Q: What does HSE06-D3(BJ)//r2SCAN+rVV10 give for the reaction Fe* + BCl3(g) → [1 B in Fe's place]* + FeCl3(g) at a top Fe atom (originally bonded to 5 O) on clean (01-12) facet of α-Fe2O3 (in-plane supercell area: 1.35 nm2) (remark: not checked against measurements)?
A: The ΔE_conv is -0.37 eV.

Task: estimate the PBE0-D3(BJ)/SMD//B3LYP-D4 result for the cleavage of the Si–O bond by HF in water for the Si(OH)F2-OSiH3 cluster model of SiO2 (1 extra explicit H2O, 1 M etchant, associative mechanism) (remark: this method missed its lab check; a structure keeps a stray imaginary mode).
Answer: TS4 Gibbs energy ΔG referenced to the separate reactants at 25 °C (Si–O bond rupture) 32.9 kJ/mol

Q: What does optB88-vdW//rev-vdW-DF2 give for the reaction Hf(N(CH3)2)4(NH)* → Hf(N(CH3)2)3(NH)* + N(CH3)2* on Hf/N-terminated HfN(100) (remark: the same calculation in rev-vdW-DF2 missed its lab check)?
A: The energy barrier for the surface reaction from the adsorbed initial state is 0.61 eV.

Q: What does r²SCAN give for an O atom (bonded to 1 In and 3 Zn; 2.88 Å from the defect) at an O vacancy holding one H (charge -1; as H on metal; the missing O was bonded to 4 Zn; nearest metals Zn at 1.7 Å, Zn at 1.8 Å, Zn at 2.3 Å, Zn at 3.2 Å and Zn at 3.4 Å) in amorphous indium zinc oxide with an atomic In:Zn ratio of 1:2 (remark: such values missed their lab check; a learned potential made the glass; it may ionize in a larger cell; metals trap two of the electrons, and in HSE06 such forms are almost never as stable as charge +1; includes a lasting rearrangement of the glass)?
A: The nuclear quadrupole coupling constant C_Q of ¹⁷O is -2.67 MHz and the EFG asymmetry parameter η is 0.30.

Q: What does LAK on r2SCAN geometries give for an O atom (bonded to 3 Ga at 1.80 to 2.01 Å) in amorphous indium gallium oxide with an atomic In:Ga ratio of 1:5 (pristine structure from quench run 7) (remark: such values missed their lab check; a learned potential made the glass)?
A: The nuclear quadrupole coupling constant C_Q of ¹⁷O is 5.39 MHz.

Q: What does B3LYP-D4/C-PCM give for TS2 of HO2⁻-mediated oxidation of the Ga-As bond in the Ga(OH)2(H2O)-AsH2 cluster (GaAs model) in aqueous solution (3 further explicit waters, etchant at 1 mol/L, multistep oxidation; at this point: H transfer)?
A: The r(Ga–As_leaving) is 2.570 angstrom and the imaginary frequency magnitude is 309 cm^-1.

Q: What does r²SCAN give for polar orthorhombic ZrO2 (space group 29) with a cation-site Ce fraction of 6.25% ((001)-oriented film at +2% epitaxial strain, biaxial, one Zr30Ce2O64 special quasirandom structure, uniform switching through the Pbcm phase, oxygen ions passing through the cation planes) (remark: the same calculation in r2SCAN+rVV10 missed its lab check; real films switch at far lower fields)?
A: The intrinsic switching field from the maximum slope of the energy path, forward is 14.3 MV/cm and the intrinsic coercive field from max. dE/dP along the path, backward switching is 14.3 MV/cm.

Q: What does r²SCAN give for a complex of a Si vacancy and a Cl-for-C substitution in 4H-SiC (at the h site of C and the k site of Si, spin moment 2 μB in charge state +1 and 1 μB in charge state 0) (remark: the spin is unsure; from an extrapolated curve; such barriers missed their lab check, and real ones can be far lower)?
A: The classical activation energy for electron capture at charge +1, from the CC diagram is 1.51 eV.

Q: What does r²SCAN give for an O atom (bonded to 2 In and 1 Ga; 3.89 Å from the defect) at an O vacancy holding one H (charge +1; as H on metal; the missing O was bonded to 1 In and 2 Ga; nearest metals Ga at 1.9 Å, Ga at 2.5 Å, In at 2.6 Å, In at 2.9 Å and Ga at 3.6 Å) in amorphous indium gallium oxide with an atomic In:Ga ratio of 2:1 (remark: such values missed their lab check; a learned potential made the glass)?
A: The nuclear quadrupole coupling constant C_Q of ¹⁷O is 5.53 MHz and the EFG asymmetry parameter η is 0.07.

Task: estimate the r2SCAN+rVV10 on rescaled rev-vdW-DF2 geometries result for N/RhAl(110) (Al–Rh-terminated surface) (1.3 nitrogen atoms per square nanometre, energetically most favourable site) (remark: the same calculation in rev-vdW-DF2 missed its lab check on pure metals).
Answer: Ead of N with μ_N = E(NH3) − (3/2) E(H2) (gas-phase molecules, negative if exothermic) 1.13 eV

Task: estimate the HSE06 on r2SCAN geometries result for diamond (Fd-3m) with Ge on 1.56% of the C sites (2.8×10²¹ cm⁻³) (periodic array of neutral dopants, at the undoped r2SCAN lattice, no spin-orbit coupling) (remark: this method missed its lab check; other states lie between the host-like edges).
Answer: computed shift in bandgap energy from the undoped to the doped crystal (host-like band edges) -0.236 eV

Q: What does PBE0-D3(BJ)//ωB97X-D3(BJ) give for the gas-phase protolysis Ti(CH3)2Cp2 + HI → Ti(CH3)2CpI + CpH (remark: the same calculation in ωB97M-V missed its lab check on transition metals' reaction enthalpies)?
A: The 298 K reaction enthalpy is -17.9 kJ/mol.

Task: estimate the HSE result for an As dangling-bond centre with one As, one Ga and one In neighbour near the interface of Al2O3 and As-terminated In0.5Ga0.5As(001) (1.4 Å into the In0.5Ga0.5As from interface 2, the lower As-terminated (001) face of In0.5Ga0.5As against Al2O3, total charge 0, reaction: As-H + H2O → As-OH + H2) (remark: one path at one site in one model; an end point may not be fully relaxed; may include a change elsewhere in the stack; the climb out of an intermediate well exceeds this barrier; more than one step, with one saddle converged; not checked against measurements).
Answer: energy of the transition state relative to the final state 0.56 eV

Q: What does rev-vdW-DF2 give for TiI4 at Al-terminated TiAl(110) (γ phase) precovered by 6.6 I per nm² (periodic surface cell of 1.37 square nanometres) (remark: this method missed its lab check on clean surfaces; the surface itself rearranges; may include a further rebuilding of the surface)?
A: The adsorption energy (negative values indicate binding) is -0.54 eV.

Q: What does HISS give for a Ta-for-Hf substitution in ZrHfO4 (Pc) (spin-polarized, total moment 1 μB at charge state -2 and 0 μB at charge state -3) (remark: one charge is never the lowest (negative U); a lower electronic state was found; such values missed their lab check)?
A: The reorganization energy in charge state -2, from the optimized geometry of charge state -3 is 1.27 eV, the Huang-Rhys parameter for charge state -2, from the relaxed geometry of charge state -3 is 45, the energy of the effective phonon mode at charge -2, 1D configuration coordinate for the -2/-3 transition is 24 meV, the reorganization energy in charge state -3, from the optimized geometry of charge state -2 is 1.29 eV, the Huang-Rhys parameter for charge state -3, from the relaxed geometry of charge state -2 is 60 and the energy of the effective phonon mode at charge -3, 1D configuration coordinate for the -2/-3 transition is 18 meV.

Task: estimate the GGA-PBEsol result for the Ruddlesden-Popper phase Ba4Ti3O10 ((001) thin film, biaxial strain ε = -2%, Fmm2 symmetry, ideal Ruddlesden–Popper axes, a ≤ b) (remark: not checked against measurements).
Answer: lattice parameter along the a axis 3.919 angstrom, b 3.919 angstrom, unit cell parameter c 29.430 angstrom, V_cell/Z 225.95 Å3 and average inter-octahedral bond angle at the shared anions 178.8 °

Task: estimate the r2SCAN+rVV10//rev-vdW-DF2 result for the dissociation of adsorbed CH3CH(CH3)OH into CH3CH(CH2)OH* and H* on Rh(111) bearing 1.3 hexafluoroacetylacetonate per nm² (1.57 nm² cell, hfac: hexafluoroacetylacetonate) (remark: the same calculation in rev-vdW-DF2 missed its lab check on clean surfaces' barriers; any barrier to entering the layer is left out; the slab's lower magnetic state isn't used).
Answer: TS energy vs. gas-phase reactant -1.00 eV

Q: What does rev-vdW-DF2 give for the reaction Ru(cymene)(tmm)* + O* → Ru(CH2C(CH)CH2)(cymene)* + OH* on Ru(0001) precovered with 7.5 O per nm² (1.59 nm² cell, cymene: p-cymene, tmm: trimethylenemethane) (remark: this method missed its lab check on clean surfaces' barriers)?
A: The reaction barrier referenced to the separately adsorbed reactants is 0.86 eV.

Task: estimate the HSE result for a complex of a Mg-for-Ti substitution and a F-for-O substitution in rutile TiO2 (P4_2/mnm) (charge 0, spin 1/2, about C1 symmetry, nucleus: O with 3 Ti at 1.93 to 2.06 Å, 2.69 Å from the atom with the most spin, mean of 2 alike) (remark: this charge is never the stable one).
Answer: p contribution to the site's PAW-sphere spin magnetisation 0.033 electrons

Task: estimate the r²SCAN result for an In atom (with a share of the trapped electrons; neighbours O at 2.11, 2.19 and 2.24 Å; nearest metal Ga at 2.62 Å; 1.77 Å from the defect) at an O vacancy holding one H (charge -1; as H on metal; the missing O was bonded to 2 In and 1 Ga; nearest metals Ga at 1.5 Å, In at 1.8 Å, In at 2.3 Å, Ga at 3.0 Å and Ga at 3.3 Å) in amorphous indium gallium oxide with an atomic In:Ga ratio of 1:1 (remark: not checked against measurements; a learned potential made the glass; it may ionize in a larger cell; metals trap two of the electrons, and in HSE06 such forms are almost never as stable as charge +1; without the cell's charged background, about 0.2 eV higher per unit of positive charge; with the core hole its sign may differ).
Answer: ΔEB(In 1s, initial state) with respect to the pristine-film In average 0.20 eV and In 1s binding energy shift in the initial-state approximation, relative to the same atom without the defect 0.34 eV

Q: What does DD-RSH-CAM give for Mg on Ga's site in GaAlSb2 (P-4m2) (an ordered alloy)?
A: The d_min(Mg–Sb), q = -1 is 2.73 angstrom and the Mg off-site displacement, q = -1 is 0.01 angstrom.

Task: estimate the DD-r2SCAN result for a complex of a N vacancy and a Be-for-Al substitution in wurtzite AlN (P6_3mc) (ground-state configuration in each charge state) (remark: not checked against measurements).
Answer: lowest principal value of the force dipole tensor at defect charge q = 0 (positive when it dilates the crystal) -9.3 eV, intermediate eigenvalue of the elastic dipole tensor in charge state 0 (positive for lattice expansion) -9.2 eV and highest principal component of the elastic dipole tensor, P_max (charge state 0, positive for expansion of the host) -0.6 eV

Q: What does r2SCAN+rVV10 give for a single S adatom on monolayer WS2?
A: The shortest distance to an S atom at the transition state of the lowest-barrier hop is 2.87 angstrom, the transition-state height above the clean surface's topmost atom, for the lowest-barrier hop is 2.41 angstrom, the Bader charge at the saddle point of the lowest-barrier hop is -0.12 e and the abs(μ_spin) on the adatom (Hirshfeld, easiest-hop saddle) is 1.63 μB.

Q: What does LAK with a full core hole on r2SCAN geometries give for an O atom (neighbours Ga at 1.77 Å (which has 3 O), Ga at 1.83 Å (4 O), Zn at 2.08 Å (5 O); 3.12 Å from the defect) at an O vacancy (charge +2; the missing O was bonded to 1 In, 1 Ga and 1 Zn; nearest metals In at 2.1 Å, Ga at 2.4 Å, Zn at 2.7 Å, Ga at 3.6 Å and Ga at 3.7 Å) in a-InGaZnO4 model prepared by cooling at 3 K/ps (broadened by 1 eV, energy scale aligned to the experimental peak of ZnO) (remark: such values missed their lab check; a learned potential made the glass; includes a lasting rearrangement of the glass)?
A: The oxygen K-edge XAS onset (0.25 Mb cross-section threshold) is 531.00 eV, the centroid energy of the O K-edge absorption spectrum between 528 and 548 eV is 538.71 eV, the energy of the 1st of 5 peaks in the oxygen K-edge X-ray absorption spectrum is 531.4 eV, the energy of the 2nd of 5 maxima in the oxygen K-edge X-ray absorption spectrum is 536.0 eV, the O K-edge absorption peak energy (3rd of 5 peaks) is 537.9 eV and the position of the 4th of 5 absorption peaks at the O K edge is 543.7 eV.